Q: What does RPBE give for PtIn32Sb31 [Cm] (remark: +1.24 eV and +1.46 eV on other faces)?
A: The E$_{ads}$(H) − E$_{ads}$(CO) (RPBE) is 1.48 eV.